We ran r2SCAN with a full core hole on an O atom (neighbours Ga at 1.79 Å (which has 4 O), Ga at 1.88 Å (3 O), Zn at 2.03 Å (6 O); 2.68 Å from the defect) at an O vacancy (charge 0; the missing O was bonded to 1 In and 2 Ga; nearest metals Ga at 1.2 Å, In at 1.9 Å, Ga at 2.1 Å, Ga at 3.3 Å and Zn at 3.4 Å) in amorphous InGaZnO_x (In/Ga/Zn molar ratio 2/1/2) (1 eV broadening, energies calibrated against the measured ZnO peak) (remark: such values missed their lab check; a learned potential made the glass; it may ionize in a larger cell) and found that its oxygen K-edge XAS onset (0.25 Mb cross-section threshold) is 532.40 eV, its intensity-weighted mean energy of the O K-edge absorption (528–548 eV) is 538.78 eV, its O K-edge XAS peak position (1st of 3 peaks) is 535.4 eV, its O K-edge absorption peak energy (2nd of 3 peaks) is 537.6 eV and its hν at O K-edge XAS peak 3 of 3 is 543.0 eV.
When an O atom (neighbours Ga at 1.92 Å (which has 4 O), Zn at 2.16 Å (4 O), In at 2.20 Å (5 O), In at 2.25 Å (5 O)) in amorphous InGaZnO_x (In/Ga/Zn molar ratio 5/1/6) (defect-free, melt-quenched sample 2, broadened by 1 eV, energy scale aligned to the experimental peak of ZnO) is calculated with LAK with a full core hole on r2SCAN geometries (remark: such values missed their lab check; a learned potential made the glass), the oxygen K-edge XAS onset (0.25 Mb cross-section threshold) is 532.18 eV, the intensity-weighted mean energy of the O K-edge absorption (528–548 eV) is 537.90 eV and the O K-edge absorption peak energy (single peak) is 533.9 eV.
We ran r2SCAN with a full core hole on an O atom (neighbours Ga at 1.83 Å (which has 4 O), Ga at 1.92 Å (4 O), In at 2.12 Å (5 O); 3.94 Å from the defect) at an O vacancy (charge +2; the missing O was bonded to 1 In and 2 Ga; nearest metals Ga at 1.7 Å, Ga at 1.8 Å, In at 2.1 Å, Ga at 3.0 Å and Ga at 3.2 Å) in amorphous In-Ga mixed oxide with a molar In-to-Ga ratio of 1:1 (1 eV broadening, energies calibrated against the measured ZnO peak) (remark: such values missed their lab check; a learned potential made the glass) and found that its oxygen K-edge XAS onset (0.25 Mb cross-section threshold) is 532.62 eV, its intensity-weighted mean energy of the O K-edge absorption (528–548 eV) is 538.54 eV, its O K-edge XAS peak position (1st of 3 peaks) is 535.5 eV, its O K-edge absorption peak energy (2nd of 3 peaks) is 542.8 eV and its hν at O K-edge XAS peak 3 of 3 is 545.2 eV.
We ran r2SCAN with a full core hole on the mean spectrum of 8 random O atoms in amorphous InGaZnO_x (In/Ga/Zn molar ratio 3/1/1) (defect-free, melt-quenched sample 4, broadened by 1 eV, energy scale aligned to the experimental peak of ZnO) (remark: such values missed their lab check; a learned potential made the glass) and found that its oxygen K-edge XAS onset (0.25 Mb cross-section threshold) is 531.77 eV, its intensity-weighted mean energy of the O K-edge absorption (528–548 eV) is 538.40 eV, its O K-edge XAS peak position (1st of 2 peaks) is 533.7 eV and its O K-edge absorption peak energy (2nd of 2 peaks) is 537.2 eV.
We ran LAK with a full core hole on r2SCAN geometries on an O atom (neighbours Ga at 1.87 Å (which has 4 O), Zn at 1.95 Å (4 O), Zn at 2.10 Å (4 O), Zn at 2.11 Å (4 O)) in amorphous InGaZnO_x (In/Ga/Zn molar ratio 1/3/6) (defect-free, melt-quenched sample 4, broadened by 1 eV, energy scale aligned to the experimental peak of ZnO) (remark: such values missed their lab check; a learned potential made the glass) and found that its oxygen K-edge XAS onset (0.25 Mb cross-section threshold) is 532.25 eV, its intensity-weighted mean energy of the O K-edge absorption (528–548 eV) is 538.67 eV, its O K-edge XAS peak position (1st of 3 peaks) is 534.6 eV, its O K-edge absorption peak energy (2nd of 3 peaks) is 538.4 eV and its hν at O K-edge XAS peak 3 of 3 is 544.5 eV.
When an O atom (neighbours Zn at 1.89 Å (which has 4 O), In at 2.03 Å (6 O), In at 2.18 Å (5 O)) in amorphous In-Ga-Zn oxide (In:Ga:Zn = 1:3:2) (defect-free, quenched sample 1, 1 eV broadening, energy scale calibrated to ZnO's measured peak) is calculated with r2SCAN with a full core hole (remark: such values missed their lab check; a learned potential made the glass), the oxygen K-edge XAS onset (0.25 Mb cross-section threshold) is 531.31 eV, the intensity-weighted mean energy of the O K-edge absorption (528–548 eV) is 538.29 eV, the O K-edge XAS peak position (1st of 3 peaks) is 532.7 eV, the O K-edge absorption peak energy (2nd of 3 peaks) is 535.2 eV and the hν at O K-edge XAS peak 3 of 3 is 539.3 eV.
When an O atom (neighbours Zn at 1.84 Å (which has 4 O), Zn at 1.87 Å (4 O), In at 2.11 Å (5 O)) in low-density amorphous InGaZnO4 (5.53 g/cm³) (defect-free, melt-quenched sample 3, broadened by 1 eV, energy scale aligned to the experimental peak of ZnO) is calculated with r2SCAN with half a core hole (remark: such values missed their lab check; a learned potential made the glass), the oxygen K-edge XAS onset (0.25 Mb cross-section threshold) is 531.44 eV, the intensity-weighted mean energy of the O K-edge absorption (528–548 eV) is 538.89 eV, the O K-edge XAS peak position (1st of 5 peaks) is 533.5 eV, the O K-edge absorption peak energy (2nd of 5 peaks) is 536.7 eV, the hν at O K-edge XAS peak 3 of 5 is 538.6 eV and the O K-edge XANES peak energy (peak 4 of 5) is 544.2 eV.
When an O atom (of a hydroxyl; neighbours Zn at 1.98 Å (which has 4 O), In at 2.19 Å (5 O), In at 2.53 Å (6 O); H at 0.970 Å; 0.97 Å from the defect) at interstitial H (charge +1; as a hydroxyl; nearest metals Zn at 2.3 Å, In at 2.6 Å, In at 2.8 Å, Ga at 2.8 Å and Zn at 3.3 Å) in amorphous InGaZnO_x (In/Ga/Zn molar ratio 1/1/2) (1 eV broadening, energies calibrated against the measured ZnO peak) is calculated with r2SCAN with a full core hole (remark: such values missed their lab check; a learned potential made the glass), the oxygen K-edge XAS onset (0.25 Mb cross-section threshold) is 533.48 eV, the intensity-weighted mean energy of the O K-edge absorption (528–548 eV) is 539.20 eV, the O K-edge XAS peak position (1st of 3 peaks) is 535.5 eV, the O K-edge absorption peak energy (2nd of 3 peaks) is 538.6 eV and the hν at O K-edge XAS peak 3 of 3 is 544.2 eV.
When an O atom (of a hydroxyl; neighbours Ga at 1.82 Å (which has 4 O), In at 2.13 Å (6 O); H at 1.010 Å; 1.01 Å from the defect) at interstitial H (charge +1; as a hydroxyl; nearest metals Ga at 2.3 Å, Ga at 2.3 Å, Zn at 2.4 Å, Zn at 2.5 Å and In at 2.6 Å) in amorphous In-Ga-Zn oxide (In:Ga:Zn = 2:2:1) (1 eV broadening, energy scale calibrated to ZnO's measured peak) is calculated with r2SCAN with a full core hole (remark: such values missed their lab check; a learned potential made the glass; includes a lasting rearrangement of the glass), the oxygen K-edge XAS onset (0.25 Mb cross-section threshold) is 533.64 eV, the intensity-weighted mean energy of the O K-edge absorption (528–548 eV) is 540.16 eV, the O K-edge XAS peak position (1st of 3 peaks) is 535.5 eV, the O K-edge absorption peak energy (2nd of 3 peaks) is 540.4 eV and the hν at O K-edge XAS peak 3 of 3 is 545.7 eV.
When an O atom (neighbours In at 2.04 Å (which has 6 O), In at 2.10 Å (6 O), In at 2.11 Å (6 O)) in amorphous In-Ga mixed oxide with a molar In-to-Ga ratio of 3:1 (defect-free, melt-quenched sample 3, broadened by 1 eV, energy scale aligned to the experimental peak of ZnO) is calculated with r2SCAN with a full core hole (remark: such values missed their lab check; a learned potential made the glass), the oxygen K-edge XAS onset (0.25 Mb cross-section threshold) is 531.01 eV, the intensity-weighted mean energy of the O K-edge absorption (528–548 eV) is 538.45 eV, the O K-edge XAS peak position (1st of 3 peaks) is 532.9 eV, the O K-edge absorption peak energy (2nd of 3 peaks) is 535.4 eV and the hν at O K-edge XAS peak 3 of 3 is 538.3 eV.
We ran LAK with a full core hole on r2SCAN geometries on an O atom (neighbours Ga at 1.87 Å (which has 4 O), Ga at 1.91 Å (4 O), Ga at 1.93 Å (5 O); 2.3 Å from the defect) at an O vacancy (charge +2; the missing O was bonded to 3 Ga; nearest metals Ga at 2.0 Å, Ga at 2.1 Å, Ga at 2.7 Å, Ga at 3.0 Å and Ga at 3.0 Å) in amorphous Ga2O3 (1 eV broadening, energy scale calibrated to ZnO's measured peak) (remark: such values missed their lab check; a learned potential made the glass) and found that its oxygen K-edge XAS onset (0.25 Mb cross-section threshold) is 532.96 eV, its intensity-weighted mean energy of the O K-edge absorption (528–548 eV) is 538.64 eV, its O K-edge XAS peak position (1st of 3 peaks) is 534.2 eV, its O K-edge absorption peak energy (2nd of 3 peaks) is 537.2 eV and its hν at O K-edge XAS peak 3 of 3 is 544.1 eV.
We ran r2SCAN with a full core hole on an O atom (neighbours In at 2.06 Å (which has 5 O), In at 2.08 Å (6 O), In at 2.13 Å (5 O)) in amorphous InGaZnO_x (In/Ga/Zn molar ratio 10/1/1) (defect-free, melt-quenched sample 1, broadened by 1 eV, energy scale aligned to the experimental peak of ZnO) (remark: such values missed their lab check; a learned potential made the glass) and found that its oxygen K-edge XAS onset (0.25 Mb cross-section threshold) is 531.47 eV, its intensity-weighted mean energy of the O K-edge absorption (528–548 eV) is 538.61 eV, its O K-edge XAS peak position (1st of 3 peaks) is 533.3 eV, its O K-edge absorption peak energy (2nd of 3 peaks) is 538.6 eV and its hν at O K-edge XAS peak 3 of 3 is 544.0 eV.